First-principles data

Ge3 Rh1 Sr1 (I4mm, tetragonal), (100)-oriented surface, film 4.4 angstroms in thickness by LDA → density of states within about 0.2 eV of the Fermi level 0.692 states/eV per atom
In3 Se2 (Fdd2, orthorhombic), (100)-oriented surface, film 6.1 angstroms in thickness by HSEsol (remark: doubtful) → work function 4.76 eV
Cu2 Ge1 Hg1 S2 Se2 (Fmm2, orthorhombic), (110)-oriented surface, film 11.2 angstroms in thickness by r²SCAN → surface energy 0.55 J/m2
Sb2 Se1 Te2 (P-1, triclinic), free-standing 2D crystal, 2 monolayers by r2SCAN+D3(BJ) → cleavage energy 0.32 J/m2
Al1 As5 B2 Ga2 (R3m, rhombohedral) by PBEsol → volume 18.9 Å³/atom
VFeCo4B8 (C2/m) by r²SCAN → volume 7.7 Å³/atom
Cs2 I3 K1 (P-3m1, trigonal), (11-20)-oriented surface, film 10.5 angstroms in thickness by PBEsol → electron affinity 1.70 eV
Zn2GaPN4 (I-4) by PET-MAD-S 1.6 (machine-learned potential) → lowest optical phonon at the zone centre (negative if imaginary) 176.4 cm⁻¹
Fe5 Ge3 Ru1 Ti3 (Imm2, orthorhombic) by PBEsol → formation energy -0.58 eV/atom
Ge1 Ni1 V1 (P21/m, monoclinic), (001)-oriented surface, film 20.1 angstroms in thickness by r²SCAN → surface energy 2.79 J/m2
Ag1 Cu8 (R-3, rhombohedral), (10-11)-oriented surface, film 7.6 angstroms in thickness by HSE06 → work function 4.21 eV
Ca8 Mg4 Sr1 (C2/m, monoclinic), Ta_Ca (14-fold site), 1 out of 16 by r²SCAN → substitution energy 3.78 eV